Compound & Space group & System & Theory & ΔV_rel(Fe_i) [Å3] & Change in total magnetic moment of the cell on adding one Fe atom [μ_B] \\
\hline
orthorhombic TaW₃ & Immm & point defect Feᵢ & r2SCAN & 19.1 & 0.00 \\
B20 nickel monosilicide & - & point defect Feᵢ & r2SCAN & 48.2 & 1.32 \\
tetragonal CdZnTe₂ & I4̄2d & point defect Feᵢ & r2SCAN+rVV10 & 12.0 & 2.12 \\